Task: estimate the HSE06 result for Cs2LiGeBr5 (space group Cmc21).
Answer: computed band gap 3.33 eV

Task: estimate the HSE06 result for monoclinic PdLaRbO₃ (space group C2/m).
Answer: computed band gap 2.14 eV

Q: What does HSE06 give for AuI (space group Cmme)?
A: The computed band gap is 1.91 eV.

Q: What does HSE06 give for trigonal AuPd₂Te₃ (space group P3̄m1)?
A: The computed band gap is 0.00 eV.

Q: What does HSE06 give for rhombohedral BaSiP₂O₈ (space group R3̄m)?
A: The computed band gap is 6.50 eV.

Q: What does HSE06 give for tetragonal Cr₂YNaO₈ (space group I4̄m2)?
A: The computed band gap is 3.51 eV.

Task: estimate the r²SCAN result for monoclinic K₃BrF₆ (space group P2₁/c).
Answer: computed band gap 3.57 eV

Task: estimate the HSE06 result for tetragonal BiGaIr₂Nb₂ (space group I4̄2d).
Answer: computed band gap 1.10 eV

Q: What does HSE06 give for triclinic Cr₂Na₂O₇ (space group P1̄)?
A: The computed band gap is 4.02 eV.

Task: estimate the HSE06 result for monoclinic TiCuTlTe₃ (space group P2₁/m).
Answer: computed band gap 0.46 eV

Q: What does HSE06 give for cubic GaTl₂LiF₆ (space group Fm3̄m)?
A: The computed band gap is 5.36 eV.

Task: estimate the r²SCAN+rVV10 result for trigonal YSr₂Se₃ (space group P3̄m1).
Answer: computed band gap 0.00 eV

Task: estimate the HSE06 result for LuCuSn (space group P63/mmc).
Answer: computed band gap 0.00 eV

Task: estimate the r²SCAN result for rhombohedral TaGdC₂ (space group R3̄m).
Answer: computed band gap 0.00 eV

Q: What does r²SCAN+rVV10 give for C8H18BBr2NO2 (space group P-1)?
A: The computed band gap is 4.60 eV.

Q: What does r²SCAN+U+rVV10 give for Ba2NiBr6 (space group P21/c)?
A: The computed band gap is 2.81 eV.

Q: What does HSE06 give for monoclinic C₈H₁₂ClNO₂ (space group Cc)?
A: The computed band gap is 4.12 eV.

Q: What does r²SCAN give for monoclinic GaInAu₃Sb (space group P2₁/m)?
A: The computed band gap is 0.00 eV.

Q: What does HSE06 give for monoclinic MgCuAg₂F₆ (space group P2₁/c)?
A: The computed band gap is 3.91 eV.

Task: estimate the r²SCAN+rVV10 result for orthorhombic CuYSrTe₂S (space group Cmcm).
Answer: computed band gap 0.80 eV

Q: What does HSE06 give for monoclinic Co₂FeMgC (space group C2/m)?
A: The computed band gap is 0.00 eV.

Task: estimate the HSE06 result for triclinic C₆H₆CdN₄ (space group P1̄).
Answer: computed band gap 5.65 eV

Task: estimate the HSE06 result for triclinic C₃₄H₂₆ (space group P1̄).
Answer: computed band gap 3.00 eV

Q: What does r²SCAN give for trigonal LaAg₂Cs₃F₉ (space group P3̄m1)?
A: The computed band gap is 0.00 eV.